Computed values

- HfF4(-111), reaction Hf* + 4 F* + 2 SiCl4(g) → Hf vacancy + HfF2Cl2(g) + 2 SiFCl3(g) at a top Hf atom (originally bonded to 6 F), 1.78 nm² cell: ωB97M-V//r2SCAN+rVV10 (remark: r2SCAN+rVV10 missed its lab check on which materials etch) overall reaction energy per atom removed 2.27 eV
- Pt2Al3 in P-3m1, free-standing 0.97 nm diameter [0001] nanowire, 24 atoms per repeat, as Al14Pt10: PBEsol on rescaled r2SCAN geometries (remark: this method missed its lab check on elements' work functions) work function 4.65 eV
- A-type La2O3, Si–Zr complex (Si_La–Zr_La), charge +1, spin 1/2, about Cs symmetry, nucleus: Zr with 5 O at 2.04 to 2.45 Å and 1 Si at 3.09 Å, part of the defect and with the most spin: DD-PBE0 on HSE06 geometries (remark: not checked against measurements; this charge is never the stable one) quadrupole coupling eQVzz/h of ⁹¹Zr -73.5 MHz
- interstitial F in amorphous InGaZnO4 of low density (4.75 g/cm³), at a site where it rests at charge -1 as a fluoride ion, with F bonded to In at 2.10 Å, In at 2.23 Å, Fermi level at the conduction band minimum, against ½F2: HISS (remark: a learned potential made the glass; not checked against measurements; one site in one model; includes a lasting rearrangement of the glass) formation energy (charge -1) -4.44 eV
- clean InAs(110), reaction Sb2(g) → Sb2* (adsorption of a growth species), 1.57 nm² cell: rev-vdW-DF2//r2SCAN+rVV10 (remark: not checked against measurements) adsorption energy (negative if bound) -1.59 eV
- reaction SiH2Cl2* → SiHCl2* + H* on Si-terminated MnP-type RhSi(011) (axes b < a < c) precovered with 4.4 CH2CHCH2 per nm², 1.58 nm² of surface per periodic cell: rev-vdW-DF2 (remark: the layer rearranges into a higher form than its reference, and a lower one may exist; DFT didn't follow the whole path) Si-H distance in the transition state (breaking bond) 1.54 Å, magnitude of the transition state's imaginary frequency (rigid slab) 36 cm-1, net Bader charge on the adsorbate in the transition state -0.07 e, zero-point correction to the forward barrier -0.03 eV
- wurtzite GaN, B–N complex (B_Ga–N_i), charge -1, Cs symmetry, local vibrational mode: the 2nd highest of 10, shared by the defect's N and B: RPBE at r2SCAN's lattice harmonic wavenumber 887 cm-1
- amorphous In-Ga oxide (In:Ga = 2:1), Ga atom (bonded to 4 O at 1.79 to 1.89 Å), defect-free, quenched sample 3: HSE06 on r2SCAN geometries (remark: such values missed their lab check; a learned potential made the glass) quadrupole coupling C_Q of ⁷¹Ga -23.5 MHz
- non-crystalline ZrO2 layer over a non-crystalline Al2O3 underlayer, O atom (bonded to 3 Zr at 2.06 to 2.15 Å; 2.4 Å from the defect's centre; 1.2 Å into the amorphous ZrO2 from the interface) at an O vacancy (charge 0; 0.9 Å into the amorphous Al2O3 from the interface) in a stack: r2SCAN ΔSCF on HSE06 geometries (remark: atoms' shifts narrowly missed their lab check; one small model of the interface; includes a wider rearrangement of the stack) core-level O 1s binding-energy shift (relative to the mean line inside the amorphous ZrO2 without the defect) -0.02 eV
- alpha-Ge, As–P complex (As_Ge–P_Ge), net magnetization 0 μB (q = +2), 1 μB (q = +1): HSE06 (remark: the pair isn't bound at some charges; from an extrapolated curve; such barriers missed their lab check, and real ones can be far lower) classical capture barrier from the configuration-coordinate curves (electron capture at charge +2) 0.24 eV, Marcus capture barrier (electron capture at charge +2) 0.08 eV, Marcus capture barrier (hole capture at charge +1) 0.00 eV
- added Be atom in a-Ru50Zr50, geometry-optimized from the largest cavities, site average: PBEsol on r2SCAN geometries (remark: not checked against measurements; a learned potential made the glass; some hops end in hardly any well) solution energy at the easiest hop's saddle (against bulk Be) 0.53 eV
- MgZn3Se4 in P-43m, cubic, Si on the Mg site (Si_Mg), alloy with an ordered atomic arrangement: HSE06 (remark: the host's gap may be too narrow) transition level above valence band (+2/0) 1.98 eV, transition level below conduction band (+2/0) 0.66 eV